ωB97M-V/SMD//B3LYP-D4 predicts that the second transition state in the aqueous cleavage of the Zr-N bond of Zr(OH)3-NHZr(OH)3 (a cluster model of the oxidised surface of a nitride of Zr) by HF with H3O⁺ (3 further explicit waters, etchant at 1 mol/L, its parts already together, a path on which the metal first binds the new group; at this point: Zr-N breaks and 2 H transfers) has a Wiberg bond index (WBI) for the Zr-N bond to the departing group of 0.12, a charge of the central Zr in Knizia's intrinsic atomic orbital scheme of 1.77 e and a q_IAO(leaving N) of -0.98 e.

ωB97M-V/SMD//B3LYP-D4 gives the third transition state in the aqueous cleavage of the Zr-N bond of ZrF3-NH2 (a cluster model of the oxidised surface of a nitride of Zr) by H2O2 (keeping its O-O bond) (3 further explicit waters, etchant at 1 mol/L, a path on which the metal first binds the new group; at this point: Zr-N breaks) a Wiberg bond index (WBI) for the Zr-N bond to the departing group of 0.13, a charge of the central Zr in Knizia's intrinsic atomic orbital scheme of 1.82 e and a q_IAO(leaving N) of -0.85 e.